Computed values

We ran revTPSS on cubic Sr2HgGe in Fm-3m and found that its photon energy at which the absorption coefficient reaches 10 μm⁻¹ is 0.301 eV, its 589 nm reflectivity is 63.12 %, its real part of the complex refractive index at 589 nm is 2.366 and its real part of the complex refractive index at 193 nm is 0.654.
We ran r2SCAN on tetragonal CsRbK2Sr4Bi4 in I4mm (+1.6% biaxial (001) strain at constant perpendicular cell length) and found that its photon energy at which the absorption coefficient reaches 10 μm⁻¹ is 1.996 eV, its 589 nm reflectivity is 29.71 %, its real part of the complex refractive index at 589 nm is 3.287, its 589 nm extinction coefficient is 0.573, its real part of the complex refractive index at 193 nm is 0.859 and its 193 nm extinction coefficient is 1.148.
When NaF5 in I41/amd is calculated with evGW0@PBEsol, the photon energy at which the absorption coefficient reaches 10 μm⁻¹ is 2.160 eV, the 589 nm reflectivity is 44.53 %, the real part of the complex refractive index at 589 nm is 5.004, the 589 nm extinction coefficient is 0.182, the real part of the complex refractive index at 193 nm is 0.394 and the 193 nm extinction coefficient is 0.303.
We ran r2SCAN on rhombohedral CdSnBr6 in R-3 and found that its photon energy at which the absorption coefficient reaches 10 μm⁻¹ is 2.232 eV, its 589 nm reflectivity is 20.10 %, its real part of the complex refractive index at 589 nm is 2.572, its 589 nm extinction coefficient is 0.343, its real part of the complex refractive index at 193 nm is 2.085 and its 193 nm extinction coefficient is 1.022.
When ZnSnO3 in P4/mbm is calculated with r2SCAN+D3(BJ), the photon energy at which the absorption coefficient reaches 10 μm⁻¹ is 3.327 eV, the 589 nm reflectivity is 14.45 %, the real part of the complex refractive index at 589 nm is 2.218, the 589 nm extinction coefficient is 0.120, the real part of the complex refractive index at 193 nm is 2.136 and the 193 nm extinction coefficient is 0.624.
When orthorhombic SrTaNO2 in Pmc2_1 is calculated with LC-ωPBE, the photon energy at which the absorption coefficient reaches 10 μm⁻¹ is 7.750 eV, the 589 nm reflectivity is 10.50 %, the real part of the complex refractive index at 589 nm is 1.959, the 589 nm extinction coefficient is 0.000, the real part of the complex refractive index at 193 nm is 2.195 and the 193 nm extinction coefficient is 0.000.
We ran HSE06 on BaCaCd4As4 in Cmmm and found that its photon energy at which the absorption coefficient reaches 10 μm⁻¹ is 1.562 eV, its 589 nm reflectivity is 43.47 %, its real part of the complex refractive index at 589 nm is 4.295, its 589 nm extinction coefficient is 1.534, its real part of the complex refractive index at 193 nm is 0.965 and its 193 nm extinction coefficient is 2.087.
When monoclinic CuBSSe in Cc is calculated with sX-LDA, the photon energy at which the absorption coefficient reaches 10 μm⁻¹ is 3.583 eV, the 589 nm reflectivity is 24.30 %, the real part of the complex refractive index at 589 nm is 2.944, the 589 nm extinction coefficient is 0.000, the real part of the complex refractive index at 193 nm is 2.177 and the 193 nm extinction coefficient is 1.339.